{"compound": "ordered MnGeSe₁.₅Te₀.₅", "space_group": "Pm", "system": "ε_[100] = -2.4%, uniaxial", "method": "LDA (VWN)", "electronic density of states near the Fermi level (within about 0.2 eV) [states/eV per atom]": 0.337, "spin polarisation near the Fermi level [%]": -12.54, "highest spin magnetic moment among all atomic sites [μB]": 4.200}
{"compound": "TiRuPb", "space_group": "P-62m", "system": "at 2 GPa", "method": "LAK", "electronic density of states near the Fermi level (within about 0.2 eV) [states/eV per atom]": 0.557}
{"compound": "tricadmium diphosphide", "space_group": "P3̄m1", "method": "PBEsol+D3(BJ)", "electronic density of states near the Fermi level (within about 0.2 eV) [states/eV per atom]": 0.199}
{"compound": "TiWCo4", "space_group": "F-43m", "method": "LDA (VWN)", "electronic density of states near the Fermi level (within about 0.2 eV) [states/eV per atom]": 1.732, "spin polarisation near the Fermi level [%]": -6.05, "highest spin magnetic moment among all atomic sites [μB]": 0.204}